Calculated properties

compound & symmetry & case & theory & remark & result \\
\hline
Ag$_6$(TeO$_6$)(O$_2$) & R$\bar{3}$ & - & r²SCAN & - & modulus of rigidity 11 GPa; Young's modulus 30 GPa \\
Ca$_2$Hf$_7$O$_{16}$ & R$\bar{3}$ & temperature: 300, grain: 20 & Boltzmann equation in PET-MAD, on a structure that the potential relaxed and DFT didn't & - & fractional contribution of the wave-like channel to κ$_{ph}$ at T = 300 K from the BTE using a machine-learning potential (MLP) 10.48 %; four-phonon scattering rate normalized to the total rate for heat-carrying phonons at 300 K (BTE with MLP force constants) 3.4 %; MFP below which phonons contribute 50% of κ$_{lat}$ at 300 K (ML potential, BTE) 45.9 nm; κ$_{ph}$(300 K) along a from Boltzmann transport with a machine-learned force field 5.69 W m-1 K-1; lattice thermal conductivity κ$_b$ at 300 K from BTE calculations with an ML potential 5.69 W m-1 K-1; lattice contribution to the c-axis thermal conductivity at 300 K from Boltzmann transport theory with a machine learning potential (MLP) 5.11 W m-1 K-1 \\
Na$_2$ZnSe$_2$ & Ibam & - & derived from AMSET without the carriers' screening of phonons (r2SCAN's bands fitted to HSE06's, with spin-orbit coupling), and from the phonons' Boltzmann equation (r2SCAN+rVV10) & - & p-type zT_max at 600 K with κ$_{lat}$ extrapolated from 300 K 0.241 \\
BaRh$_2$Si$_9$ & C2/c & temperature: 300, mass of: Ba, mass: 28.1 & Boltzmann equation in r2SCAN, with Ba's mass set to 28.1 & - & κ$_l$,avg (300 K, BTE, r2SCAN, mass of one element modified) 7.44 W m-1 K-1; phonon thermal conductivity κ$_{ph}$ in the highest-κ direction at 300 K, from the Boltzmann equation with r2SCAN and a modified mass for one element 9.28 W m-1 K-1; minimum over directions of the lattice thermal conductivity κ$_l$ at 300 K from r2SCAN Boltzmann transport with mass substitution on one element 5.15 W m-1 K-1; ratio of κ$_{ph}$ along the most conductive direction to that along the least conductive at 300 K with one element assigned a different mass (Boltzmann transport, r²SCAN meta-GGA) 1.80; isotopically pure average lattice thermal conductivity at 300 K (r2SCAN, BTE, one element's mass changed) 7.47 W m-1 K-1; mean relative phonon linewidth at 300 K (BTE, r2SCAN, one element's mass changed) 0.81 % \\
HoNiGe$_3$ & Cmmm & - & isotropic Eliashberg theory in r2SCAN & - & superconducting T$_c$ within the isotropic approximation to Eliashberg theory 0.6 K \\
AgCuIn$_{10}$S$_{16}$ & P$\bar{4}$m2 & - & phonons at Γ and the response to a field (r2SCAN) & - & relative permittivity ε$_r$ (static, AMSET input) 13.3; ħω_po 36 meV \\
Al2(CN2)C & P-4m2 & temperature: 300 & r²SCAN & - & r2SCAN Boltzmann-transport lattice thermal conductivity κ$_l$ along the best-conducting direction at 300 K 62.95 W m-1 K-1; isotopically pure average lattice thermal conductivity at 300 K (r2SCAN, BTE) 54.08 W m-1 K-1; proportion of heat-carrying phonon scattering due to four-phonon interactions in an r2SCAN BTE calculation at 300 K 24.0 %; phonon MFP at 50% of cumulative κ$_L$ at 300 K from the Boltzmann transport equation with r2SCAN 58.0 nm; lattice thermal conductivity along the a axis at 300 K from the Boltzmann transport equation with r2SCAN 62.95 W m-1 K-1; b-axis κ$_l$ at T = 300 K obtained by solving the BTE with the r²SCAN functional 62.95 W m-1 K-1 \\
CuMn$_3$Br$_8$ & C2/m & - & r2SCAN+U+rVV10, at 300 K with vibrations & - & r2SCAN+U volume at 300 K including vibrational effects 26.82 Å^3/atom \\
CaY3Pt2 & Pmc21 & - & Ziman's formula (on r2SCAN's electron-phonon coupling, with PBEsol's spin-orbit correction) & - & relative temperature coefficient of the electron-phonon resistivity, d(ln ρ)/dT, at 300 K 0.344 % per K \\
ZrNb$_3$O$_6$ & R$\bar{3}$ & - & HSE & - & calculated VBM–CBM gap 1.94 eV \\
Sr$_6$SnO$_8$ & Fm$\bar{3}$m & - & Boltzmann equation in the hybrid HSE06 & - & κ$_C$/(κ$_P$ + κ$_C$) at 300 K (phonon BTE, HSE06) 6.92 %; HSE06 Boltzmann-transport lattice thermal conductivity anisotropy (highest/lowest direction) at 300 K 1.00; HSE06 Boltzmann-transport lattice thermal conductivity κ$_l$ along the poorest-conducting direction at 300 K 5.04 W m-1 K-1; mode-averaged phonon linewidth normalized by frequency at 300 K with the HSE06 hybrid functional 2.8 %; Tr(κ$_{ph}$)/3 at 300 K at the HSE06 level 5.04 W m-1 K-1 \\
Pr$_3$GaSi$_3$ & Imm2 & - & r²SCAN & 4f moments left out; the magnetic order is undecided & magnetic moment per atom 0.11 Bohr magnetons per atom \\
Au$_2$HgIn$_2$Sn & P$\bar{4}$m2 & - & r²SCAN & - & magnetic moment per atom 0.00 Bohr magnetons per atom \\
LuCu4Al8 & I4/mmm & (310) surface & r²SCAN & - & surface energy 1.34 J m-2 \\
Cu2HgGeTe2Se2 & C2 & temperature: 300, mass of: Hg, mass: 112.4 & Boltzmann equation in the hybrid HSE06, with Hg's mass set to 112.4 & k-mesh untested & orientationally averaged κ$_{ph}$ at T = 300 K from the BTE with HSE06 force constants and an artificial mass for one element 2.41 W m-1 K-1; maximum directional κ$_{lat}$ at T = 300 K from the phonon BTE with HSE06 force constants and an artificial mass for one element 2.59 W m-1 K-1; smallest eigenvalue of κ$_{lat}$ (HSE06, phonon BTE, T = 300 K, one element's mass altered) 2.08 W m-1 K-1; ratio of maximum to minimum directional lattice thermal conductivity at 300 K from the Boltzmann transport equation with HSE06 and a modified atomic mass for one element 1.24; average isotopically pure lattice thermal conductivity at 300 K (BTE, HSE06, atomic mass of one element changed) 2.43 W m-1 K-1; a-axis lattice thermal conductivity at 300 K (BTE, HSE06, atomic mass of one element modified) 2.31 W m-1 K-1 \\
LaAgSe$_2$ & P2$_1$/c & - & r²SCAN & - & modulus of rigidity 24 GPa; Young's modulus 63 GPa \\